Compound & Case & Theory & Shortest bond from adsorbate O to surface Ru [Å] & Largest change in C-O bond length on adsorption [Å] & Largest change in Si-O bond length on adsorption [Å] \\
\hline
Si(nPr)(OMe)3 adsorbed on Ru(0001), with a quarter layer of O in hcp hollows (2×2) & molecular adsorbate, areal density 0.57 nm⁻² & r2SCAN+rVV10 & 2.33 & 0.037 & 0.031 \\